DFT results

Calculations on the (010) facet of nickel trialuminide (NiAl3) (C2/m) (5.6 Å film) with GGA-PBEsol yield a surface energy per unit area of 1.4 J m-2.
Calculations on the (110) facet of TiSnS4 (titanium tin sulfide) (Imma) (12.5 Å film) with r²SCAN (remark: doubtful: it includes the strain energy of another functional's geometry) yield a surface energy per unit area of 0.3 J m-2.
With PET-OMAD-S (machine-learned potential), we obtain for the (010) surface of YAl3N4 (Cm) (6.6 Å film) a surface energy per unit area of 1.3 J m-2.
Calculations on a rhombohedral perovskite lanthanum cobalt oxide(11-20) slab (8.1 Å film) with GGA-PBEsol yield a surface energy per unit area of 1.3 J m-2.
With PET-MAD-S 1.6 (machine-learned potential), we obtain for the (11-20) surface of CrNbC2 (P-6m2) (5.8 Å film) a surface energy per unit area of 2.9 J m-2.